First-principles data

hybrid DFT (HSE06) predicts that the (11-20) Rb2HfF6 surface (P-3m1, no. 164) (slab thickness = 12.2 Å) has a calculated band gap of 8.1 eV.

DFT-PBEsol predicts that a neutral Ni vacancy in CoFeNiO4 (Imma) (28-atom cell) (remark: doubtful: the moment doesn't fit the electron count, so bands are partly filled on this k-mesh) has a density of states within about 0.4 eV of the Fermi level of 0.573 states/eV per atom, a spin polarisation near the Fermi level of 5.72 %, a net spin moment of the cell of 12.46 μB and a largest spin moment on one atom of 3.238 μB.

SOGGA predicts that Hf3Co2Ge3 (Cmcm, no. 63) has an energy of formation of -0.8 eV per atom.

DFT (r2SCAN) gives a neutral Zn-on-Cu antisite (site 2 of 3) in Ca2Cu4ZnSi3 (P-4m2) (30-atom cell) a density of states within about 0.4 eV of the Fermi level of 0.363 states/eV per atom.

HSE12 predicts that the (100) surface of MgPt5Al2 (I4/mmm) (4.0 Å film) has a calculated band gap of 0.0 eV.

HSE12 gives the (10-11) IrCo surface (R-3m, no. 166) (slab thickness = 9.1 Å) (remark: doubtful: it includes the strain energy of another functional's geometry) a surface energy of 2.2 J/m².

PET-MAD-S 1.6 (machine-learned potential) predicts that the (100) PdTl2Br2Cl4 surface (I4/mmm, no. 139) (slab thickness = 10.4 Å) has a surface energy of 0.1 J/m².

TM gives an Ag-on-Cu substitution (AgCu) (site 1 of 4) in Ni3Cu4 (R3m, no. 160) (doped with 25% silver) a density of states within about 0.4 eV of the Fermi level of 0.836 states/eV per atom, a spin polarisation near the Fermi level of -42.16 %, a net spin moment of the cell of 1.309 μB and a largest spin moment on one atom of 0.615 μB.

DFT (r2SCAN) gives Tc substituting for Ru in RuAl2 (Fddd) (1 in 8) a substitution energy of 1.0 eV.

DFT (r2SCAN) gives Ag3PtAu4Al8 (P1, no. 1) an energy of formation of -0.3 eV per atom.

SCAN+rVV10 predicts that the (100) K2PdS2 surface (Immm, no. 71) (slab thickness = 10.8 Å) has an electron affinity of 2.6 eV.

DFT-PBEsol predicts that the (11-20) surface of RbLuO2 (P63/mmc) (5.1 Å film) has an ionization potential of 2.8 eV.

rev-vdW-DF2 gives a two-dimensional crystal of GeSbSe (C2/m, no. 12) (N = 2 layers) an electron affinity of 4.6 eV.

hybrid DFT (HSE06) predicts that Mg7PbS4Se2Te2 (I4mm, no. 107) (remark: doubtful: it includes the strain energy of another functional's geometry) has an energy of formation of -1.2 eV per atom.

DFT (r2SCAN) predicts that a Sc-on-Sr substitution (ScSr) in SrCu2O3 (Cmmm, no. 65) (1-in-9 replacement) has a density of states within about 0.4 eV of the Fermi level of 0.312 states/eV per atom.

OFR2 predicts that a neutral Ni vacancy (VNi) (next to 12 Ni) in Ni7Sn (Fm-3m, no. 225) (32 atoms/cell) has a density of states within about 0.4 eV of the Fermi level of 1.192 states/eV per atom, a spin polarisation near the Fermi level of -49.79 %, a net spin moment of the cell of 11.97 μB and a largest spin moment on one atom of 0.758 μB.

DFT-PBEsol gives a Cd-on-In substitution (CdIn) in InGa3P4 (Amm2, no. 38) (1-in-4 replacement) a substitution energy of 1.0 eV.

DFT (r2SCAN) predicts that a Cu-on-Pt substitution (CuPt) (next to 4 Mg and 8 Pt) in MgPt6Ga (P4/mmm, no. 123) (1-in-24 replacement) has a lattice constant a of 3.924 Å, a lattice constant c of 7.774 Å, a mean distance from the doped site to its 12 nearest neighbours of 2.756 Å and a change in volume per atom of -0.502 %.

N12 gives Ba4O3 (P-43m, no. 215) a bulk modulus of 34 GPa.

vdW-DF3-opt2 gives Cr substituting for Hf in AlB2-type HfB2 (P6/mmm) (12.5% Cr) a density of states within about 0.4 eV of the Fermi level of 0.217 states/eV per atom.

PET-MAD-S 1.6 (machine-learned potential) predicts that a neutral Ag antisite on the Au site (AgAu) (next to 6 Ag and 7 Au) in PtAu8Ag6 (R-3, no. 148) (30-site supercell, all Δμ = 0 relative to the elemental phases) has a defect formation energy of 0.0 eV.

DFT (r2SCAN) predicts that the (100) surface of Pd3Ni7 (C2/m) (12.7 Å film) has a net moment of 0.7 μB per atom.

hybrid DFT (HSE06) predicts that a neutral Si vacancy (next to 1 C) in GeSi6C (Amm2) (64-atom cell, from the pure elements) (remark: doubtful: it includes the strain energy of another functional's geometry) has a defect formation energy of 2.3 eV.

MS0 gives a neutral In vacancy (VIn) (site 3 of 6) in In6N5As (P3m1, no. 156) (36-site supercell, all Δμ = 0 relative to the elemental phases) (remark: doubtful: it includes the strain energy of another functional's geometry) a defect formation energy of 4.7 eV.